First-principles data

According to GFN1-xTB (tight binding), a freestanding sheet of Pt3TeSSe4 (εxx = +1.6%, other strain components zero, x ∥ shortest lattice vector) has a calculated minimum direct band gap of 0.975 eV.

According to DFT-PBEsol, Ga3P2As [P-4m2] (+2.25% [100] uniaxial strain, lateral dimensions fixed) has a calculated minimum direct band gap of 1.012 eV.

At the PBE0 level, HfGeSi2O8 [I-4m2] (-3% biaxial strain in the (001) plane, other dimensions held) shows a calculated minimum direct band gap of 4.790 eV.

According to GW (G0W0 from PBE), 3C-SiC [F-43m] has a calculated minimum direct band gap of 5.633 eV. Experiment gives it a smallest direct gap of 6.0 eV (3C, 298 K).